Simulation summary

WC run on La3P2S (11-20) surface (space group P-3m1), 10.5 Å film finished: D(E) averaged from about 0.2 eV below to about 0.2 eV above E_F = 0.247 states/eV per atom